Simulation summary

Within PBEsol, MgYCu₂ (P4/mmm) is found to have an electronic DOS in a window of about ±0.2 eV centered on the Fermi energy of 0.536 states/eV per atom, an average vF of 5.720 10⁵ m/s, a Voigt–Reuss–Hill shear modulus of 31.55 GPa, a VRH-averaged elastic modulus E of 82.64 GPa, an elastic stiffness c11 of 96.15 GPa and an elastic stiffness c12 of 59.06 GPa.

Within r²SCAN, WC-type ZrSe (P-6m2) is found to have an electronic DOS in a window of about ±0.2 eV centered on the Fermi energy of 0.093 states/eV per atom.

Within r²SCAN, HfNiSi₄ (R3̄m) (lattice fixed to that of TiNiSi₄) (remark: doubtful: the average over energy may be far from the value at the Fermi level itself, and can even change the other way) is found to have an electronic DOS in a window of about ±0.2 eV centered on the Fermi energy of 0.270 states/eV per atom.

SrLaAg₂Sn₂ (P3̄m1) (lattice fixed to that of SrLaAg₂Ge₂) was studied in vdW-DF-cx (remark: doubtful: it relaxed to a cell whose proportions differ from the given one's by over 8%), where its electronic DOS in a window of about ±0.2 eV centered on the Fermi energy equals 0.510 states/eV per atom.

Ag4Co (I4/m) was studied in HSE06, where its electronic DOS in a window of about ±0.2 eV centered on the Fermi energy equals 0.230 states/eV per atom, its spin polarization P close to the Fermi level equals -10.55 % and its maximum atom-resolved spin moment equals 2.444 Bohr magnetons.

Mn₂Co₃Al (Cmmm) ((100) plane strained biaxially by +0.75%) was studied in r²SCAN, where its electronic DOS in a window of about ±0.2 eV centered on the Fermi energy equals 0.445 states/eV per atom, its spin polarization P close to the Fermi level equals 52.87 %, its maximum atom-resolved spin moment equals 3.033 Bohr magnetons, its E_strain equals 1.741 meV/atom and its average in-plane normal stress (+ tensile, − compressive) equals 3.129 GPa.

Within PBEsol, Zr₂CoSi₂ (C2/m) (under uniaxial strain of -2% in the [100] direction) is found to have an electronic DOS in a window of about ±0.2 eV centered on the Fermi energy of 0.674 states/eV per atom, an E_strain of 4.079 meV/atom and a tension-positive uniaxial stress of -4.377 GPa.

Al₄Pb (I4/m) was studied in LDA (VWN), where its electronic DOS in a window of about ±0.2 eV centered on the Fermi energy equals 0.443 states/eV per atom.

Co₄HfNbSi₄ (Cmmm) was studied in WC, where its electronic DOS in a window of about ±0.2 eV centered on the Fermi energy equals 0.479 states/eV per atom.

Within PBEsol, IrPtAl₂ (Pmmm) is found to have an electronic DOS in a window of about ±0.2 eV centered on the Fermi energy of 0.255 states/eV per atom, an average vF of 8.642 10⁵ m/s, a Voigt–Reuss–Hill shear modulus of 88.93 GPa, a VRH-averaged elastic modulus E of 235.6 GPa, a ħω_p (directional average) of 6.589 eV and a direction-averaged ρλ of 11.40 10⁻¹⁶ Ω m².

ordered Ir₂Ge₀.₅Si₀.₅ (P4/mmm) was studied in LDA, where its electronic DOS in a window of about ±0.2 eV centered on the Fermi energy equals 0.867 states/eV per atom.

BaAgZn₂Ga (Imm2) (P = 3 GPa) was studied in r²SCAN+SOC, where its electronic DOS in a window of about ±0.2 eV centered on the Fermi energy equals 0.412 states/eV per atom.

Within PBEsol+SOC, Pd₂Cu₂InSn (I4mm) ((110) biaxial strain, ε∥ = +1.6%, ε⊥ = 0) is found to have an electronic DOS in a window of about ±0.2 eV centered on the Fermi energy of 0.409 states/eV per atom.

Within LAK, Ti₂Se (P6₃/mmc) (lattice fixed to that of Hf₂Se) is found to have an electronic DOS in a window of about ±0.2 eV centered on the Fermi energy of 0.892 states/eV per atom.

Within mBEEF, NiGa (Cmcm) (lattice fixed to that of NbGa) is found to have an electronic DOS in a window of about ±0.2 eV centered on the Fermi energy of 0.722 states/eV per atom and an average vF of 5.001 10⁵ m/s.

MoVC (P2₁/m) was studied in GAM, where its electronic DOS in a window of about ±0.2 eV centered on the Fermi energy equals 0.503 states/eV per atom.

MoSi₄C₅ (P3m1) was studied in OFR2, where its electronic DOS in a window of about ±0.2 eV centered on the Fermi energy equals 0.163 states/eV per atom.

RbTaF₃ (Pm3̄m) ((001) plane strained biaxially by -2.25%) was studied in rMGGAC, where its electronic DOS in a window of about ±0.2 eV centered on the Fermi energy equals 0.999 states/eV per atom.

TiPdSi (P6̄2m) was studied in PBEsol, where its electronic DOS in a window of about ±0.2 eV centered on the Fermi energy equals 0.558 states/eV per atom, its Voigt–Reuss–Hill shear modulus equals 88.39 GPa, its VRH-averaged elastic modulus E equals 228.2 GPa, its elastic stiffness c11 equals 294.9 GPa, its elastic stiffness c12 equals 119.8 GPa and its elastic stiffness c13 equals 141.4 GPa.

YRhCuSi₂ (I4̄m2) was studied in r²SCAN, where its electronic DOS in a window of about ±0.2 eV centered on the Fermi energy equals 0.545 states/eV per atom, its ħω_p (directional average) equals 4.973 eV, its intraband plasma energy for polarisation parallel to the basal plane equals 4.285 eV, its ωp ∥ c equals 6.121 eV, its direction-averaged ρλ equals 11.13 10⁻¹⁶ Ω m² and its ρλ figure of merit for basal-plane transport equals 14.37 10⁻¹⁶ Ω m².

Ca₂Rh₃Ni (R3̄m) (under uniaxial strain of +1% in the [11̄00] direction) was studied in PBEsol, where its electronic DOS in a window of about ±0.2 eV centered on the Fermi energy equals 0.902 states/eV per atom, its E_strain equals 0.762 meV/atom and its tension-positive uniaxial stress equals 1.505 GPa.

Within PBEsol, hexagonal NbB₂ ((101̄0) plane strained biaxially by +0.8%) is found to have an electronic DOS in a window of about ±0.2 eV centered on the Fermi energy of 0.340 states/eV per atom, an average vF of 8.222 10⁵ m/s, an E_strain of 1.942 meV/atom and an average in-plane normal stress (+ tensile, − compressive) of 5.146 GPa.

Ti2ZnN (P63/mmc) (+1% biaxial strain in the (0001) plane) was studied in r²SCAN+rVV10, where its electronic DOS in a window of about ±0.2 eV centered on the Fermi energy equals 0.448 states/eV per atom, its E_strain equals 2.677 meV/atom and its average in-plane normal stress (+ tensile, − compressive) equals 3.517 GPa.

Within optPBE-vdW, BaCrNiAs2 (I-4m2) (at 8 GPa) is found to have an electronic DOS in a window of about ±0.2 eV centered on the Fermi energy of 0.480 states/eV per atom, a spin polarization P close to the Fermi level of 49.15 % and a maximum atom-resolved spin moment of 2.137 Bohr magnetons.

Within rVV10, PbPtS3Te (P3m1) is found to have an electronic DOS in a window of about ±0.2 eV centered on the Fermi energy of 0.409 states/eV per atom, a Voigt–Reuss–Hill shear modulus of 11.40 GPa, a VRH-averaged elastic modulus E of 31.32 GPa, an elastic stiffness c11 of 93.79 GPa, an elastic stiffness c12 of 46.50 GPa and an elastic stiffness c13 of 21.29 GPa.

Within PBEsol+SOC, full-Heusler MnCo₂Si ((001) plane strained biaxially by -1%) is found to have an electronic DOS in a window of about ±0.2 eV centered on the Fermi energy of 0.305 states/eV per atom, a maximum atom-resolved spin moment of 2.935 Bohr magnetons and a largest absolute orbital contribution to an atom's magnetic moment of 0.026 Bohr magnetons. Experiment gives unstrained MnCo2Si (L21, Fm-3m) an ordered moment of 3.6 μB (for Mn).

Within HISS, HfIr₄Al₃ (P4/mmm) is found to have an electronic DOS in a window of about ±0.2 eV centered on the Fermi energy of 0.197 states/eV per atom.

ordered CoS₀.₅Te₀.₅ (P4̄m2) was studied in HSE06, where its electronic DOS in a window of about ±0.2 eV centered on the Fermi energy equals 0.435 states/eV per atom and its average vF equals 2.730 10⁵ m/s.

Within HSE06, In2NAs (P-4m2) (-2.4% biaxial strain in the (001) plane, other dimensions held) is found to have an electronic DOS in a window of about ±0.2 eV centered on the Fermi energy of 0.103 states/eV per atom.

Within HSE06, δ-AuSn is found to have an electronic DOS in a window of about ±0.2 eV centered on the Fermi energy of 0.305 states/eV per atom and an average vF of 12.60 10⁵ m/s.

La₂BCl (R3̄m) was studied in HSE06, where its electronic DOS in a window of about ±0.2 eV centered on the Fermi energy equals 0.568 states/eV per atom, its average vF equals 1.691 10⁵ m/s, its Voigt–Reuss–Hill shear modulus equals 26.09 GPa, its VRH-averaged elastic modulus E equals 65.71 GPa, its elastic stiffness c11 equals 93.82 GPa and its elastic stiffness c12 equals 35.66 GPa.

RhAl₃ (P6₃/mmc) was studied in MS-B86bl, where its electronic DOS in a window of about ±0.2 eV centered on the Fermi energy equals 0.209 states/eV per atom.